First-principles data

At the GGA-PBEsol level, a (11-20)-oriented Cr4AuGeC2 surface (P-6m2, hexagonal) (4.3 Å film) shows a surface energy of 2.47 J m-2.
According to r2SCAN+D3(BJ), HfNbSe2Te2 (Cm) (remark: doubtful: the average over energy may be far from the value at the Fermi level itself, and can even change the other way) has a density of states within about 0.4 eV of the Fermi energy of 0.481 states/eV per atom.
At the HSE03 level, Pb substituting for Ga in YScCu2Ga2 (P-3m1) (1 in 12) shows a density of states within about 0.4 eV of the Fermi energy of 0.421 states/eV per atom.
At the PET-OMat-S (machine-learned potential) level, Fe2Co3Ir7 (Cmmm, orthorhombic) shows a bulk modulus of 208 GPa.
At the HISS level, InGaSe2 (Pmm2) shows an electron band mass of 0.15 m₀.
At the MACE-MPA-0+D3(BJ) (machine-learned potential) level, Te(S) in Ag2Bi2O2SSe (P4mm, tetragonal) (1 in 4) shows an energy of substitution of 0.70 eV.
At the r2SCAN meta-GGA level, the (11-20) surface of NaLuO2 (R-3m) (9.9 Å film) shows a CBM depth below vacuum of 1.47 eV.
At the HSE06+D3(BJ) level, Hf3Ti3TeS5Se6 (P31m, trigonal) (middle pair) (remark: doubtful: it includes the strain energy of another functional's geometry) shows an E(pair) − E(isolated defects) of -0.479 eV.
At the HSE06 hybrid DFT level, Ge(Nb)^{×} in NbRu3Ge2 (P4/mmm, tetragonal) (24-atom cell, from the pure elements) (remark: doubtful: it includes the strain energy of another functional's geometry) shows an E_form of -0.23 eV.
According to r2SCAN+D3(BJ)+SOC, Va(Ag)^{×} in Pt3Ag2 (R-3m, rhombohedral) (35-atom cell, Pt-rich) (remark: doubtful: it includes the strain energy of another functional's geometry) has an E_form of 1.16 eV.
According to r2SCAN meta-GGA, Pt substituting for Ge in chalcopyrite CdGeP2 (I-42d) (1 in 8) has a unit cell dimension a of 5.775 Å, a c-axis lattice parameter of 10.75 Å, an average distance from the impurity site to the 4 nearest atoms of 2.295 Å and a ΔV_atom/V_atom of -0.270 %.
According to vdW-DF2, a (110)-oriented Ir2CoPt surface (P4mm, tetragonal) (3.8 Å film) has a vacuum work function of 5.82 eV.
According to GGA-PBEsol, MnSb2 (Pa-3, cubic) has an atomic volume of 22.6 Å³/atom.
At the rVV10 level, a sheet of W2O3I4 (C2/m) (2 layers) shows a vacuum work function of 4.83 eV.
According to r2SCAN+rVV10, Ca(i)^{×} in Ca2CoPt3Si4 (P-4m2, tetragonal) (30-atom cell) has a density of states within about 0.4 eV of the Fermi energy of 0.391 states/eV per atom, a spin polarisation of the electronic states near the Fermi level of 2.15 % and a maximum site-projected spin moment of 0.877 μ_B.
According to r2SCAN meta-GGA, In(Ga) in LaPd4Ga (Cmmm, orthorhombic) (1 in 6) has a unit cell dimension a of 5.607 Å, a unit cell dimension b of 8.799 Å, a c-axis lattice parameter of 4.465 Å, an average distance from the impurity site to the 8 nearest atoms of 2.700 Å and a ΔV_atom/V_atom of 1.169 %.
At the GGA-PBEsol level, a (100)-oriented Ti2RuCoSi2 surface (Pmn2_1, orthorhombic) (5.7 Å film) shows a surface energy of 2.61 J m-2.
According to HSE06 hybrid DFT, Cr(Sn) (site 1 of 2) in SnS2 (R-3m, rhombohedral) (1 in 12) (remark: doubtful: it includes the strain energy of another functional's geometry) has an energy of substitution of 0.05 eV.
At the DD-r2SCANH level, Ru(V) in ScVO4 (C2/c, monoclinic) (1 in 4) shows a theoretical HOMO-LUMO energy gap ΔEHL of 2.099 eV, a net magnetic moment of the simulation cell (spin only) of 1 μ_B and a maximum site-projected spin moment of 0.675 μ_B.
According to GGA-PBEsol, P(C) (next to 6 Ta) in Zr2Ta2MoC5 (C2/m, monoclinic) (1 in 15) has a density of states within about 0.4 eV of the Fermi energy of 0.285 states/eV per atom.
According to GGA-PBEsol, Cu2MgZnP4O14 (C2, monoclinic) has an atomic volume of 10.8 Å³/atom.
At the HSE06+D3(BJ) level, Y2CI2 (P-3m1, trigonal) shows a theoretical max. energy gap near EF of 1.185 eV and a theoretical HOMO-LUMO energy gap ΔEHL of 1.185 eV.
According to SCAN, a neutral Pd vacancy in CePdSb2 (P4/nmm) (32-atom cell, from the pure elements) (remark: doubtful: it includes the strain energy of another functional's geometry) has an E_form of 0.97 eV.
At the GGA-PBEsol level, Zr5TaN6 (Pm) shows a density of states within about 0.4 eV of the Fermi energy of 0.311 states/eV per atom.